orthorhombic Sr$_{3}$CaO$_{4}$ [Cmmm, orthorhombic], S-on-O substitution (SO) (next to 2 Ca and 4 Sr), sublattice concentration 1/16 by r2SCAN+rVV10 -> substitution energy 2.34 eV
tetragonal CdF$_{2}$ [P4$_{2}$/mnm, tetragonal], Zn-on-Cd substitution (ZnCd), sublattice concentration 1/8 by HSE (remark: doubtful: it includes the strain energy of another functional's geometry) -> substitution energy -0.37 eV